Ge1 O6 Pd1 Te1 in P3̄1c, no. 163 by HSE -> calculated band gap 3.38 eV
K2 N2 O8 Ti5 in C2/m, no. 12 by r²SCAN -> calculated band gap 2.02 eV
cesium lanthanum fluoride Cs₃LaF₆ in R3̄, no. 148 by r²SCAN -> calculated band gap 6.55 eV
HfCoAs in F-43m by HSE -> calculated band gap 1.80 eV
silver iodide AgI in P3m1, no. 156 by HSE -> calculated band gap 1.85 eV; vs measured: AgI (phase not stated): band gap 2.8 eV (direct)
F1 Fe1 O1 in Ama2, no. 40 by r²SCAN+U -> calculated band gap 2.33 eV
Cl1 Hf1 I1 in C2/m, no. 12 by HSE -> calculated band gap 1.28 eV
sodium calcium hafnium hydride Na₂CaHfH₈ in I4̄, no. 82 by HSE -> calculated band gap 3.50 eV
platinum tin bromide PtSnBr₆ in R3̄, no. 148 by vdW-DF-cx -> calculated band gap 0.48 eV
cesium potassium tin iodide CsKSnI₆ in R3, no. 146 by r²SCAN+rVV10 -> calculated band gap 0.63 eV
cesium mercury fluoride CsHg₂F₃ in P4/mmm, no. 123 by r²SCAN -> calculated band gap 1.25 eV
(C₄H₈S₂)(Br₂) in C2/m, no. 12 by r²SCAN+D4 -> calculated band gap 1.94 eV